Simulation summary

According to DFT-r2SCAN, orthorhombic Cu3Y2CaSi3 (space group Amm2) has a volume per atom of 19.1 Å³ per atom.
According to r²SCAN+rVV10, trigonal BiIO6 (space group P312) has a volume per atom of 15.4 Å³ per atom.